formula; system; theory; remark; Si 2p core-level shift relative to the same atom in the defect-free structure [eV]
SiO2/Si3N4; "Si atom (bonded to 4 O at 1.66 to 1.79 Å and 1 N at 1.71 Å; bonded to the added O; 0.2 Å into the amorphous SiO2 from the interface) at interstitial O (charge -2; 0.8 Å into the amorphous SiO2 from the interface) in a stack"; r2SCAN ΔSCF on HSE06 geometries; "atoms' shifts narrowly missed their lab check; one small model of the interface; atoms move off their sites; the frozen core made Si's shifts 12% too large in test molecules"; -2.03